LDA predicts that GaAlP2 (space group P-4m2) has a direction-averaged hole mass mh (harmonic mean) of 0.266 m₀.
Measurements on TiO2 (anatase, I41/amd) find a hole mass of 0.8 m_e. PBEsol predicts that α-PbO2-type TiO2 has a direction-averaged hole mass mh (harmonic mean) of 1.475 m₀.
GLLB-SC predicts that InAlP2 (space group P3m1) (-0.8% biaxial strain in the (0001) plane) has a direction-averaged hole mass mh (harmonic mean) of 0.361 m₀.
GLLB-SC predicts that Mg4H5F3 (space group Imm2) has a direction-averaged hole mass mh (harmonic mean) of 1.638 m₀.